We ran r2SCAN meta-GGA on CaPd₂Al₅ (space group Immm, no. 71) and found that its V_zz at the Ca nucleus is 2.97 ×10²¹ V/m², its EFG asymmetry (Ca) is 0.15, its Ca quadrupolar coupling constant C_Q (absolute value) is 2.93 MHz, its highest NQR transition frequency for Ca is 0.626 MHz, its V_zz at the Pd nucleus is -1.92 ×10²¹ V/m² and its EFG asymmetry (Pd) is 0.45. We ran r2SCAN meta-GGA on MgPt4Zn2Ge (space group P4/mmm) and found that its V_zz at the Mg nucleus is -0.88 ×10²¹ V/m², its EFG asymmetry (Mg) is 0.00, its Mg quadrupolar coupling constant C_Q (absolute value) is 4.23 MHz, its highest NQR transition frequency for Mg is 1.27 MHz, its V_zz at the Ge nucleus is -1.84 ×10²¹ V/m² and its EFG asymmetry (Ge) is 0.00. We ran r2SCAN meta-GGA on Fr₃BiF₈ (space group P6₃mc, no. 186) and found that its V_zz at the Fr nucleus is -9.98 ×10²¹ V/m², its EFG asymmetry (Fr) is 0.11, its V_zz at the Bi nucleus is -5.25 ×10²¹ V/m², its EFG asymmetry (Bi) is 0.00, its Bi quadrupolar coupling constant C_Q (absolute value) is 53.5 MHz and its highest NQR transition frequency for Bi is 8.92 MHz. We ran r2SCAN+rVV10 on Ra₃Hf₂Se₇ (space group I4/mmm, no. 139) and found that its V_zz at the Hf nucleus is -2.96 ×10²¹ V/m², its EFG asymmetry (Hf) is 0.00, its Hf quadrupolar coupling constant C_Q (absolute value) is 241 MHz and its highest NQR transition frequency for Hf is 51.7 MHz. We ran r2SCAN meta-GGA on Y3FeGe3 (space group C2/m) and found that its V_zz at the Fe nucleus is -2.92 ×10²¹ V/m² and its EFG asymmetry (Fe) is 0.57. When Cu₂WSe₄ (space group I4̄2m, no. 121) is calculated with r2SCAN+rVV10, the V_zz at the Cu nucleus is 1.61 ×10²¹ V/m², the EFG asymmetry (Cu) is 0.87, the Cu quadrupolar coupling constant C_Q (absolute value) is 8.57 MHz, the highest NQR transition frequency for Cu is 4.80 MHz, the V_zz at the W nucleus is 4.62 ×10²¹ V/m² and the EFG asymmetry (W) is 0.00. We ran r2SCAN meta-GGA on Ta₅W₄ (space group I4/mmm, no. 139) and found that its V_zz at the W nucleus is 3.09 ×10²¹ V/m² and its EFG asymmetry (W) is 0.90. We ran r2SCAN+rVV10 on NaZn₂GaCl₆ (space group C2/c, no. 15) and found that its V_zz at the Na nucleus is -0.68 ×10²¹ V/m², its EFG asymmetry (Na) is 0.09, its Na quadrupolar coupling constant C_Q (absolute value) is 1.71 MHz, its highest NQR transition frequency for Na is 0.855 MHz, its V_zz at the Zn nucleus is 3.18 ×10²¹ V/m² and its EFG asymmetry (Zn) is 0.93.